First-principles data

Calculations on rutile-phase TiO$_{2}$ containing 2 Al in place of Ti and 1 vacant O site per 8 formula units ((110) epilayer commensurately strained on SnO$_{2}$, most stable atomic arrangement identified, sp. gr. P1) with r²SCAN+rVV10 (remark: not checked against measurements) yield an effective coordination number of Ti of 4.4, a largest displacement of Ti from its ideal site of 0.45 Å and a largest displacement of O from its ideal site of 0.36 Å.

With harmonic transition-state theory on optB88-vdW//rev-vdW-DF2, we obtain for the surface reaction Si$_{2}$H$_{6}$(ads) + Cl(ads) → SiH$_{3}$SiH$_{2}$(ads) + HCl(ads) on Ni/Si-terminated NiSi(111) (remark: the same calculation in rev-vdW-DF2 missed its lab check on barriers) a log10 of the forward rate constant in s⁻¹ (200 °C, per site at unit coverages) of 1.5, a log10 of the forward rate constant in s⁻¹ (300 °C, per site at unit coverages) of 3.6, a log10 of the forward rate constant in s⁻¹ (400 °C, per site at unit coverages) of 5.1 and a log10 of the backward rate constant in s⁻¹ (300 °C, per site at unit coverages) of 5.7.

Calculations on the etch step (*O)2SiF2 + HCl(g) + NH3(g) → (*O)SiClF2 + *OH + NH3(g) (HCl breaking the Si-O back bond, with NH3 as the proton's relay) on hydroxylated α-quartz SiO$_{2}$(0001) (9.7 geminal silanols/nm²) (simulation cell of 1.44 nm²) with r²SCAN+rVV10 (remark: the saddle covers only a later part of the step; so low a frequency is only rough) yield a lower bound on the transition state's imaginary frequency of 59 cm-1.

Calculations on the reaction Ru(tmm)(CO)3 → Ru(tmm)(CO)2* + CO (Ru(tmm)(CO)3 = tricarbonyl(trimethylenemethane)ruthenium) at a full inhibitor layer of aniline (bound by aniline + OH* → C6H6N* + H2O; 2.3 per nm²), less one molecule per cell, on hydroxylated monoclinic ZrO$_{2}$ ($\bar{1}$11) surface with a bridging OH density of 4.5 nm⁻² (A = 1.33 nm² per cell) with rev-vdW-DF2//r²SCAN+rVV10 (remark: not checked against measurements; an unconfirmed saddle) yield a transition-state energy (relative to the separated reactants) of 1.06 eV, an activation barrier (from the adsorbed state) of 1.86 eV and a shift of the transition-state energy by the inhibitor (inhibited less uninhibited surface, each at its best site) of 0.14 eV.

Calculations on Ti on Pt's site at the 1/2⟨110⟩ 60° dislocation in Pt (Fm-3m) (Burgers vector 1/2⟨110⟩, line along ⟨110⟩, glide plane (111), one defect per 8.3 Å of line) with r²SCAN on PBEsol geometries (remark: this method missed its lab check in other metals; only the best place tried, as it's hardly bound or is repelled) yield a binding energy to the dislocation (positive if they attract) of -0.03 eV.

With r²SCAN+rVV10, we obtain for wz-ZnO with a cation-site Cd concentration of 50% (cell and ions relaxed to zero stress, single Zn$_{24}$Cd$_{24}$O$_{48}$ SQS cell) a density of 6.368 g/cm³.

With HSE06, we obtain for a $\mathrm{Zn_{i}}$ center in GeSi$_{3}$ (P$\bar{4}$m2) (chemically ordered alloy) (remark: a lower state may be missing; this method missed its lab check) a transition level above valence band (+1/0) of 0.51 eV and a transition level below conduction band (+1/0) of 0.41 eV.

With r2SCAN, we obtain for an O atom (bonded to 1 In, 1 Ga and 2 Zn; 3.69 Å from the defect) at an O vacancy holding two H (charge 0; as two H on metals; the missing O was bonded to 2 In and 2 Ga; nearest metals Ga at 1.8 Å, In at 2.1 Å, Ga at 2.4 Å, In at 2.5 Å and In at 3.6 Å) in amorphous InGaZnO$_{4}$ generated with a cooling rate of 270 K/ps (remark: not checked against measurements; a learned potential made the glass; with the core hole its sign may differ) an initial-state O 1s binding-energy shift (relative to its element's mean in the defect-free film) of 0.60 eV and an initial-state O 1s binding-energy shift (relative to the same atom without the defect) of 0.22 eV.